DFT results

optPBE-vdW run on Co3Fe2(10-11) slab (space group R-3m), 8.5 Å slab (remark: not the ground state) finished: electronic DOS in a window of about ±0.2 eV centered on the Fermi energy = 1.117 states/eV per atom, spin polarization ratio near the Fermi energy = -54.48 %, largest local spin magnetic moment μ_spin = 2.733 μ_B
HISS run on ScNbB3 (space group Cmcm), neutral Nb vacancy, 50-atom cell finished: electronic DOS in a window of about ±0.4 eV centered on the Fermi energy = 0.222 states/eV per atom
DFT (LDA) run on IrSn4 (space group P4/nbm) (remark: doubtful: it includes the strain energy of another functional's geometry) finished: heat of formation = -0.23 eV atom⁻¹
MGGAC run on VZrAt6 (space group P-31m) finished: calculated widest gap in the density of states around EF = 0.895 eV, calculated E_gap (HOMO-LUMO) = 0.895 eV
DFT (r2SCAN) run on CoY3Te(110) slab (space group P21/m), 6.9 Å slab (remark: doubtful: it includes the strain energy of another functional's geometry) finished: surface energy = 1.14 J m⁻²
HSE06+D3(BJ) run on SnTaS4 (space group C2/m) (remark: doubtful: it includes the strain energy of another functional's geometry) finished: heat of formation = -0.82 eV atom⁻¹
DFT (r2SCAN) run on BiCoLa3 (space group R-3m), In_Bi, site fraction 1/7 finished: electronic DOS in a window of about ±0.4 eV centered on the Fermi energy = 0.838 states/eV per atom
r2SCAN+SOC run on Ga2In2PSb3(11-20) slab (space group R-3m), 9.9 Å slab (remark: doubtful) finished: electronic DOS in a window of about ±0.2 eV centered on the Fermi energy = 0.381 states/eV per atom